Computed values

| crystal | symmetry | theory | DOS near EF (about ±0.4 eV) [states/eV per atom] | spin polarization near the Fermi level [%] | highest spin moment of any atom [Bohr magnetons] |
|---|---|---|---|---|---|
| VPd4Ni3Ge4 | P-4m2 | MGGAC | 0.389 | -17.33 | 1.861 |